r²SCAN+rVV10 run on bilayer of α-In2Se3-type Al2Se3 (fourfold side down) on α-In2Se3-type Al2Se3 (fourfold side up) sliding from AcBbA BcCaB to AcBbA CaAbC stacking, stacking listed bottom to top, anions in uppercase (remark: not checked against measurements) finished: 2D elastic constant C11 of one layer = 108.7 N/m, 2D elastic constant C12 of one layer = 34.4 N/m
LDA run on bilayer MoSSe along the AbA BcB → AbA CaC sliding path (bottom layer S-Mo-Se, top layer Se-Mo-S, read upward), under a normal load of 1 GPa, stacking sequence read from the bottom, uppercase = anion (remark: not checked against measurements) finished: 2D elastic constant C11 of one layer = 135.2 N/m, 2D elastic constant C12 of one layer = 29.4 N/m